Computed values

- a-In–Ga–Zn–O with cation ratio In:Ga:Zn = 5:1:6, Ga atom (bonded to 4 O; 3.90 Å from the defect) at an O vacancy holding one H (charge +1; as H on metal; the missing O was bonded to 2 In and 2 Zn; nearest metals Zn at 2.0 Å, In at 2.1 Å, In at 2.1 Å, Ga at 3.7 Å and Ga at 3.7 Å): HSE06 on r2SCAN geometries (remark: such values missed their lab check; a learned potential made the glass; includes a lasting rearrangement of the glass) quadrupole coupling C_Q of ⁷¹Ga -14.8 MHz
- bare, unpassivated (1̄11) surface of the monoclinic polymorph of ZrO₂, N atom (in C4H10N; bonded to 2 C, and to Zr of the surface) of reacted Ta(NtBu)(NEt2)3 (split into C12H29N3Ta (on O and Zr) and C4H10N (on Zr)), coverage 0.56 per nm²: r2SCAN on r2SCAN+rVV10 geometries (remark: other products may be lower) Bader charge of N (ground state) -1.27 e, Bader charge of N (with the core hole, counting its charge) -1.20 e, adsorbate's gain of Bader electrons with the core hole (which overstates the charge transfer) 0.29
- elementary step CCHCH₂CHC* + O* → CCHCHCHC* + OH* on Pt(111): harmonic transition-state theory on RPBE//rev-vdW-DF2 log10 of the forward rate constant in s⁻¹ (200 °C, per site at unit coverages) 0.0, log10 of the forward rate constant in s⁻¹ (300 °C, per site at unit coverages) 2.4, log10 of the forward rate constant in s⁻¹ (400 °C, per site at unit coverages) 4.0, log10 of the backward rate constant in s⁻¹ (300 °C, per site at unit coverages) 0.0
- amorphous gallium-zinc oxide (5:1 Ga:Zn), O atom (bonded to 2 Ga and 1 Zn; 2.93 Å from the defect) (the lower in shift of 2 such) at an O vacancy with one H 2.4 Å away (charge -1; as H on metal; the missing O was bonded to 3 Ga; the metals nearest to the vacant site are Ga at 1.5 Å, Ga at 1.7 Å, Ga at 2.1 Å, Ga at 3.1 Å and Zn at 3.4 Å): r2SCAN (remark: not checked against measurements; a learned potential made the glass; metals trap two of the electrons; without the cell's charged background, about 0.2 eV higher per unit of positive charge; with the core hole its sign may differ) initial-state O 1s binding-energy shift (relative to its element's mean in the defect-free film) -0.19 eV, initial-state O 1s binding-energy shift (relative to the same atom without the defect) -0.24 eV
- Si3≡Si• dangling bond near the Al₂O₃/Si(001) interface, 0.5 Å into the Si from interface 2, the lower (001) face of Si against Al2O3, total charge 0, reaction: among the atoms of Si-Cl + H2O, a step that breaks Si-Cl, Al-O and O-H and forms Si-O, Al-Cl and O-H: r2SCAN+rVV10 (remark: one path at one site in one model; the products have a lower arrangement; not checked against measurements) reaction energy (final less initial state) -0.57 eV
- fluorine occupying one sulfur site in a single layer of 2H-MoS₂ in vacuum with both in-plane lattice constants reduced by 2%: HSE06 (remark: such values missed their lab check) transition level above valence band (+1/0) 1.20 eV, transition level below conduction band (+1/0) 1.30 eV, transition level relative to the vacuum level (+1/0) -5.08 eV, transition level above valence band (0/-1) 2.32 eV, transition level below conduction band (0/-1) 0.18 eV, transition level relative to the vacuum level (0/-1) -3.96 eV
- Mo3Al in Pm-3n, Zr on Al's site: r2SCAN (remark: not checked against measurements) solution energy (against bulk Zr and bulk Al) 2.13 eV
- MgZnSe2 in P-4m2, interstitial O, an ordered alloy: DD-RSH-CAM distance from the O atom to its nearest neighbour, Se (charge +1) 1.73 Å, distance from the O atom to its nearest neighbour, Se (charge 0) 1.81 Å, distance from the O atom to its nearest neighbour, Mg (charge -2) 1.93 Å
- a-In–Ga–Zn–O with cation ratio In:Ga:Zn = 2:3:1, In atom (neighbours O at 2.07, 2.09, 2.14, 2.15 and 2.46 Å; nearest metal In at 3.27 Å; 4.1 Å from the defect) at an O vacancy with one H 3.0 Å away (charge 0; as H on metal; the missing O was bonded to 2 Ga and 1 Zn; the metals nearest to the vacant site are Zn at 2.1 Å, In at 2.1 Å, In at 2.5 Å, Ga at 3.2 Å and Ga at 3.6 Å): LAK on r2SCAN geometries (remark: a learned potential made the glass; this form is never the stable one in HSE06) net s spin on the atom (in its PAW sphere) 0.003 electrons, net p spin on the atom (in its PAW sphere) -0.001 electrons, net d spin on the atom (in its PAW sphere) 0.000 electrons
- NbB₂ in P6/mmm, In substitutional on B: RPBE on r2SCAN geometries (remark: not checked against measurements) solution energy (against bulk In and bulk B) 7.64 eV
- HfSiO₄ in I4₁/amd, N–N defect pair (N_O–N_O), charge -1, spin 1/2, about C1 symmetry, nucleus: N with 1 Si at 1.70 Å and 2 Hf at 2.14 to 2.24 Å, part of the defect and with the most spin: r2SCAN on HSE06 geometries (remark: this charge is never the stable one; in a test radical the isotropic part was over 25% off the all-electron value) isotropic ¹⁴N hyperfine coupling a 42.6 MHz, axial ¹⁴N hyperfine coupling b (A∥ = a + 2b) 33.6 MHz
- clean (11̄02) facet of α-phase Al₂O₃, ordered monolayer of the carboxylic acid C11H5F17O2 (R-COOH → RCOO* + H*, R = 1H,1H,2H,2H-perfluorodecyl, H* on a surface anion), 2.05 molecules per nm², 1 per cell: rev-vdW-DF2 (remark: this kind of calculation missed its lab check) monolayer thickness (from the uncoated surface's top atom to the molecules', not counting H) 8.9 Å
- perovskite SrTiO₃ with 1 Sr replaced by Ba and 1 Ti by Hf in a supercell of 8 formula units, one quasi-random cell, stress-free, space group R3, pseudocubic axes a ≤ b ≤ c, single domain at 0 K and fixed strain: r2SCAN+rVV10 with PBEsol's Born charges and ε∞ (remark: this method missed its lab check; the cell is polar, so this may be a frozen ferroelectric's response; omits the quantum motion that keeps real SrTiO3 non-polar) lowest principal static permittivity 68.4, middle principal static permittivity 114, highest principal static permittivity 114
- near-interfacial V_O defect with one H atom added, a-La₂O₃ on a-SiO₂, 0.3 Å into the amorphous SiO2 from interface 1: r2SCAN (remark: one site in one model; includes a wider rearrangement of the stack; its depth differs with its charge; not checked against measurements) binding energy (positive if bound) relative to a free H atom (Fermi level at the CBM of amorphous La2O3) 2.83 eV
- rutile (TiO₂), Ir substitutional on Ti, charge +3, spin 1, about D2h symmetry, nucleus: O with 3 Ti at 1.94 to 2.00 Å, 4.56 Å from the atom with the most spin, mean of 8 alike: PBEsol on HSE06 geometries (remark: the ground state is unsure; the sign means little, as η is near 1) quadrupole coupling eQVzz/h of ¹⁷O -1.00 MHz
- amorphous indium-gallium oxide (1:2 In:Ga), O atom (bonded to 3 In at 2.10 to 2.13 Å), defect-free, quenched sample 6: HSE06 on r2SCAN geometries (remark: such values missed their lab check; a learned potential made the glass) quadrupole coupling C_Q of ¹⁷O 4.79 MHz